Calculations on hole carriers in BiS2 [C2/m, No. 12] with r2SCAN with spin–orbit coupling (remark: The undoped crystal's own electrons and holes change the coefficient by 10 μV/K or more up to 10¹⁸ per cm³ at 900 K, and the second set's often at heavier doping and lower temperature too. Those values hang on the gap, and on giving electrons and holes the same relaxation time. r2SCAN usually makes a gap too narrow. HSE06 gives these bands a gap of 1.47 eV) yield a Seebeck coefficient at 300 K (doping 1e+18 per cm³) of 680 μV/K, a Seebeck coefficient at 300 K (doping 1e+19 per cm³) of 482 μV/K, a Seebeck coefficient at 300 K (doping 1e+20 per cm³) of 287 μV/K and a Seebeck coefficient at 300 K (doping 1e+21 per cm³) of 112 μV/K.
Calculations on CsPO2F2 [Pnma, No. 62] with r2SCAN yield a static dielectric constant of 4.5.
With PBEsol with spin–orbit coupling, we obtain for BaIr2GaAs [I4mm] a resistivity at 300 K of 28.0 μΩ cm.
With r2SCAN, we obtain for Hg2SnSiP4 [I-4, No. 82] a static dielectric constant of 18.1.
With r2SCAN+rVV10, we obtain for ikunolite (Bi4S3) a percent change of axes for 1 percent of volume (a) of 0.03 and a percent change of axes for 1 percent of volume (c) of 0.94.
With HSE06 with spin–orbit coupling, we obtain for holes in Mg2Ge3O8 [C2/m] a Seebeck coefficient at 600 K (doping 1e+18 per cm³) of 853 μV/K, a Seebeck coefficient at 600 K (doping 1e+19 per cm³) of 655 μV/K, a Seebeck coefficient at 600 K (doping 1e+20 per cm³) of 457 μV/K and a Seebeck coefficient at 600 K (doping 1e+21 per cm³) of 260 μV/K.
Calculations on Ba3SnS4 [Pmm2, No. 25] with r2SCAN and r2SCAN+rVV10 yield a refractive indices for light polarised (along a) of 2.617, a refractive indices for light polarised (along b) of 2.404 and a refractive indices for light polarised (along c) of 2.384.
Calculations on InSbS [Cm, No. 8] with r2SCAN with spin–orbit coupling (remark: The undoped crystal's own electrons and holes change the coefficient by 10 μV/K or more up to 10¹⁸ per cm³ at 900 K, and the second set's often at heavier doping and lower temperature too. Those values hang on the gap, and on giving electrons and holes the same relaxation time. r2SCAN usually makes a gap too narrow. HSE06 gives these bands a gap of 1.22 eV) yield a undoped carriers of each sign (600 K) of 4.5e+15 per cm³ and a undoped carriers of each sign (900 K) of 1.9e+17 per cm³.
Calculations on MgS [R3m] with r2SCAN (remark: signs depend on the cell's orientation) yield an electrons' part of the Pockels coefficient (r33) of 0.17 pm/V, an electrons' part of the Pockels coefficient (r13) of -0.20 pm/V, an electrons' part of the Pockels coefficient (r51) of -0.20 pm/V and an electrons' part of the Pockels coefficient (r22) of -0.17 pm/V.
With r2SCAN, we obtain for Ba3LaIrO6 [R-3c, No. 167] a strongest infrared line of 423 cm-1, a strongest infrared line's intensity of 2172 km/mol, a total infrared intensity of 7045 km/mol and a highest polar longitudinal frequency of 533 cm-1.
With r2SCAN, we obtain for FeTiTe [F-43m, No. 216] an isochoric specific heat at 298 K of 0.293 J/(g K).
Calculations on Sr3TeS2 [P-3m1, No. 164] with r2SCAN+rVV10 yield a highest phonon frequency of 267 cm-1, a highest longitudinal phonon frequency at gamma of 267 cm-1, a mean phonon frequency of 139 cm-1, a Debye temperature of the mean phonon frequency of 266 K, a widest phonon gap of 0 cm-1 and a zero point energy of 25.8 meV/atom.